DFT results

Within HSE06, a Si atom (bonded to 2 O at 1.61 to 1.68 Å, 1 N at 1.80 Å and 1 Si at 2.48 Å; 1.4 Å from the defect's centre; 0.8 Å into the amorphous SiO2 from the interface) at an O vacancy (charge 0; 1.4 Å into the amorphous SiO2 from the interface) in a stack of SiO2/GaN(1-100) (remark: one small model of the interface) is found to have a ground-state intrinsic atomic orbital (IAO) charge on the silicon atom of 1.26 e. Within HSE06, a Si atom (bonded to 4 C at 1.84 to 1.92 Å; bonded to the added C; 5.7 Å into the 4H-SiC from the interface at the Si face (0001) of 4H-SiC) at interstitial C (charge +2; 6.8 Å into the 4H-SiC from the interface at the Si face (0001) of 4H-SiC) in a stack of SiO2 on the polar faces of 4H-SiC (remark: one small model of the interface) is found to have a ground-state intrinsic atomic orbital (IAO) charge on the silicon atom of 1.11 e.